compound, space group, case, functional, remark, "near-Fermi-level density of states (DOS, window half-width ≈ 0.2 eV) [states/eV per atom]"
Ag3Cu3Sn2, "Pmm2, No. 25", "biaxial ε_∥ = -2%, (001) plane", DFT (LDA), "doubtful: the k-mesh, or the interpolation on it, may be too coarse", 0.265